Calculated properties

Heusler Co2MnGe, (1 1 0)-oriented surface | PET-MAD, on structures that it relaxed and DFT didn't (remark: on (110), next to Co, Ge and Mn) | energy of N2's fragments side by side by a learned potential, which relaxed the structures: -1.23 eV